DFT results

When acetylacetonate dissociation into CH₃C(O)CC(CH₃)O and H on the Al/Ni-terminated (110) surface of NiAl (acac: acetylacetonate) is calculated with rev-vdW-DF2, the C–H distance in the transition state, breaking bond is 1.59 Å, the modulus of the imaginary harmonic frequency of the transition structure on a rigid slab is 882 cm⁻¹, the Bader charge on the adsorbate in the transition state (net) is -1.36 e and the ΔZPE‡ (forward) is -0.14 eV.

We ran rev-vdW-DF2 on CH₃C(CH₂)NCHC* → CH₂C(CH₂)NCHC* + H* on the Si-terminated NiSi₂(111) surface and found that its C–H distance in the transition state, breaking bond is 1.65 Å, its modulus of the imaginary harmonic frequency of the transition structure on a rigid slab is 697 cm⁻¹, its Bader charge on the adsorbate in the transition state (net) is -2.31 e and its ΔZPE‡ (forward) is -0.15 eV.

We ran rev-vdW-DF2 on dissociation of adsorbed cyclo[C(CHCH₂)CHCHCHCHCH] into cyclo[C(CHCH)CHCHCHCHCH]* and H* on Mo(111) and found that its C–H distance in the transition state, breaking bond is 1.59 Å, its modulus of the imaginary harmonic frequency of the transition structure on a rigid slab is 799 cm⁻¹, its Bader charge on the adsorbate in the transition state (net) is -1.73 e and its ΔZPE‡ (forward) is -0.14 eV.

When the reaction CH3CH2CH3* → CH3CHCH3* + H* on Si/Ti-terminated C54-TiSi2(131) (axes a < b < c) is calculated with rev-vdW-DF2, the C–H distance in the transition state, breaking bond is 1.73 Å, the modulus of the imaginary harmonic frequency of the transition structure on a rigid slab is 421 cm⁻¹, the Bader charge on the adsorbate in the transition state (net) is -0.66 e and the ΔZPE‡ (forward) is -0.20 eV.

When the reaction CHNH2* → CNH2* + H* on Ru/Si-terminated CsCl-type RuSi(110) is calculated with rev-vdW-DF2, the C–H distance in the transition state, breaking bond is 1.53 Å, the modulus of the imaginary harmonic frequency of the transition structure on a rigid slab is 743 cm⁻¹, the Bader charge on the adsorbate in the transition state (net) is -0.82 e and the ΔZPE‡ (forward) is -0.12 eV.

When CH₃CHCH₂_ads → CH₃CHCH_ads + H_ads on aluminum-terminated theta-phase CuAl₂(001) is calculated with rev-vdW-DF2, the C–H distance in the transition state, breaking bond is 1.83 Å, the modulus of the imaginary harmonic frequency of the transition structure on a rigid slab is 944 cm⁻¹, the Bader charge on the adsorbate in the transition state (net) is -1.98 e and the ΔZPE‡ (forward) is -0.18 eV.

We ran rev-vdW-DF2 on the surface reaction CH₃CHNCH₃* → CH₃CNCH₃* + H* on the Si-terminated IrSi(011) surface (axes b < a < c) and found that its C–H distance in the transition state, breaking bond is 1.53 Å, its modulus of the imaginary harmonic frequency of the transition structure on a rigid slab is 592 cm⁻¹, its Bader charge on the adsorbate in the transition state (net) is -0.65 e and its ΔZPE‡ (forward) is -0.14 eV.

When the surface reaction CH₂NH* → CHNH* + H* on the Si-terminated PtSi(011) surface (axes b < a < c) is calculated with rev-vdW-DF2, the C–H distance in the transition state, breaking bond is 1.55 Å, the modulus of the imaginary harmonic frequency of the transition structure on a rigid slab is 906 cm⁻¹, the Bader charge on the adsorbate in the transition state (net) is -1.02 e and the ΔZPE‡ (forward) is -0.13 eV.

We ran rev-vdW-DF2 on the reaction CHC* → C2* + H* on Ir(211) and found that its C–H distance in the transition state, breaking bond is 1.53 Å, its modulus of the imaginary harmonic frequency of the transition structure on a rigid slab is 921 cm⁻¹, its Bader charge on the adsorbate in the transition state (net) is -0.61 e and its ΔZPE‡ (forward) is -0.14 eV.

When the reaction Ru(PhEt)* + O* → Ru(cyclo[C(CH2CH2)CHCHCHCHCH])* + OH* on Ru(10-15) (PhEt: ethylbenzene) is calculated with rev-vdW-DF2, the C–H distance in the transition state, breaking bond is 1.44 Å, the r(H···O) of the newly forming bond in the transition structure is 1.29 Å, the modulus of the imaginary harmonic frequency of the transition structure on a rigid slab is 1454 cm⁻¹, the Bader charge on the adsorbate in the transition state (net) is -0.93 e and the ΔZPE‡ (forward) is -0.12 eV.

We ran rev-vdW-DF2 on CH₃NHCH* ⟶ CH₃NHC* + H* at the Si-terminated (011) facet of RhSi (MnP structure type, lattice constants b < a < c) and found that its C–H distance in the transition state, breaking bond is 1.51 Å, its modulus of the imaginary harmonic frequency of the transition structure on a rigid slab is 968 cm⁻¹, its Bader charge on the adsorbate in the transition state (net) is -0.46 e and its ΔZPE‡ (forward) is -0.18 eV.

When dissociation of adsorbed cyclo[CH₂CH₂CH₂CH₂CHCH] into cyclo[CH₂CH₂CH₂CHCHCH]* and H* on W(110) is calculated with rev-vdW-DF2, the C–H distance in the transition state, breaking bond is 1.55 Å, the modulus of the imaginary harmonic frequency of the transition structure on a rigid slab is 941 cm⁻¹, the Bader charge on the adsorbate in the transition state (net) is -0.94 e and the ΔZPE‡ (forward) is -0.14 eV.